DFT results

At the PET-OMat-S (machine-learned potential) level, C14 ScFe₂ ((101̄0) biaxial strain, ε = -2%) shows a strain energy Es of 7.141 meV per atom and an average in-plane stress (tensile positive) of -4.277 GPa.
At the PET-OMAD-S (machine-learned potential) level, VMoC2 in P4/mmm (+2.25% biaxial strain in the (110) plane) shows a strain energy Es of 19.07 meV per atom and an average in-plane stress (tensile positive) of 13.52 GPa.
According to PET-OMat-S (machine-learned potential), Co₃PtNi₃ in No. 160 (uniaxially strained by +2% along [0001]) has a strain energy Es of 4.519 meV per atom and a σ (uniaxial, tension positive) of 6.051 GPa.
According to MACE-MPA-0 (machine-learned potential), TaSiC₂ in No. 6 (+2% (001) biaxial strain, out-of-plane dimension fixed) has a strain energy Es of 11.06 meV per atom and an average in-plane stress (tensile positive) of 6.847 GPa.
At the PET-OMat-S (machine-learned potential) level, ZrTi₃O₈ in No. 21 ((100) biaxial strain, ε = -1.2%) shows a strain energy Es of 2.218 meV per atom and an average in-plane stress (tensile positive) of -2.398 GPa.
According to EAM (force field), W₂Ag in No. 69 (uniaxially strained by -1.5% along [100]) has a strain energy Es of 2.992 meV per atom and a σ (uniaxial, tension positive) of -3.741 GPa.
According to PET-MAD-S 1.6 (machine-learned potential), NbTi3Si2Ge2 in Pm (-1.5% biaxial strain in the (001) plane) has a strain energy Es of 4.282 meV per atom and an average in-plane stress (tensile positive) of -3.089 GPa.
At the PET-MAD-S 1.6 (machine-learned potential) level, Pd₃Nb₂Se₈ in No. 55 ((001) biaxial strain, ε = -2%) shows a strain energy Es of 2.180 meV per atom and an average in-plane stress (tensile positive) of -0.710 GPa.
According to DFT (LDA), TiSiN₂O in No. 9 ((001) biaxial strain, ε = -1.2%) has a strain energy Es of 2.244 meV per atom and an average in-plane stress (tensile positive) of -2.104 GPa.
According to PET-MAD-S 1.6+D3(BJ) (machine-learned potential), SiGe₅N₈ in No. 6 ((001) biaxial strain, ε = -0.75%) has a strain energy Es of 1.650 meV per atom and an average in-plane stress (tensile positive) of -2.954 GPa.
According to PET-MAD-S 1.6 (machine-learned potential), rocksalt TiN ((110) biaxial strain, ε = +1%) has a strain energy Es of 2.934 meV per atom and an average in-plane stress (tensile positive) of 4.828 GPa.
At the PET-OMat-S (machine-learned potential) level, Cs₄RhCuC₄ in No. 164 ((112̄0) biaxial strain, ε = +4.5%) shows a strain energy Es of 34.15 meV per atom and an average in-plane stress (tensile positive) of 3.782 GPa.
At the PET-MAD-S 1.6 (machine-learned potential) level, SrZrPt₄ in No. 216 ((110) biaxial strain, ε = +0.75%) shows a strain energy Es of -1.087 meV per atom and an average in-plane stress (tensile positive) of -0.158 GPa.
At the PET-OMat-S (machine-learned potential) level, NbMoNi₄Al₂ in No. 123 (shear strain of +3% between the [001] and [100] directions) shows a strain energy Es of 2.801 meV per atom and a σ_shear of 2.288 GPa.
According to SevenNet-l3i5 (machine-learned potential), MgZnSiO₄ in No. 24 (shear strain of +4.5% between the [010] and [100] directions) has a strain energy Es of 4.717 meV per atom and a σ_shear of 2.856 GPa.
According to MACE-MPA-0 (machine-learned potential), TaSi2C3 in P3m1 (+1% biaxial strain in the (11-20) plane, other dimensions held) has a strain energy Es of 3.316 meV per atom and an average in-plane stress (tensile positive) of 4.427 GPa.